Calculated properties

We ran DFT-PBEsol on PdNi2Sn4 (space group R-3m) (at 4 GPa) and found that its volume is 18.2 Å³ per atom.
When GeZr2S3Se3 (space group P3m1) ((10-10) in-plane biaxial strain of -0.75%) is calculated with DFT-HSE06, the calculated smallest direct gap is 1.441 eV.
When BaLaTe2 (space group R-3m) (+2% biaxial strain in the (0001) plane) is calculated with SOGGA, the density of states within about 0.2 eV of the Fermi level is 0.486 states/eV per atom, the mean Fermi velocity is 5.470 10⁵ m/s, the energy relative to the unstrained cell is 4.546 meV/atom and the mean in-plane stress, positive in tension is 1.012 GPa.
When MoTeS4 (space group P2/m) ((100) in-plane biaxial strain of +3%) is calculated with r2SCAN+rVV10, the longest distance from Te to its first shell of neighbours is 2.651 Å and the strain normal to the (100) plane is -2.182 %.
When ordered HgS0.5Te0.5 (space group P3m1) is calculated with r2SCAN0 (remark: doubtful: the k-mesh, or the interpolation on it, may be too coarse), the calculated band gap is 0.41 eV.
When ZnTiF6 (space group R-3) is calculated with DFT-r2SCAN, the lowest optical phonon at the zone centre (negative if imaginary) is 102.3 cm⁻¹, the mean electronic relative permittivity is 2.543, the long-wavelength refractive index (mean over directions) is 1.595 and the birefringence (extraordinary less ordinary index) is 0.015.
When AgAlSe2 (space group P-4m2) is calculated with DFT-HSE06, the lattice constant a is 3.946 Å, the lattice constant c is 6.352 Å, the density is 4.916 g/cm³ and the mean distance to the nearest neighbour is 2.476 Å. Experiment gives AgAlSe2 (chalcopyrite, I-42d) a density of 5.07 g/cm³ (X-ray).
When Pb2SnGeAs4 (space group I-4) is calculated with DFT (LDA), the lowest optical phonon at the zone centre (negative if imaginary) is 30.05 cm⁻¹.
We ran TASK on YScInGaN4 (space group Pm) and found that its mean electron mass is 0.28 electron masses.
We ran DFT-PBEsol on BaAu2Ni (space group R-3m) (remark: without LO-TO splitting) and found that its top optical phonon is 200 cm⁻¹.
We ran DFT-PBEsol on sulvanite-type Cu3NbTe4 and found that its volume is 25.1 Å³ per atom.
When Sn5CdSe6 (space group C2/m) (on the lattice of Sn5GeSe6) is calculated with DFT-HSE06, the calculated band gap is 0.31 eV.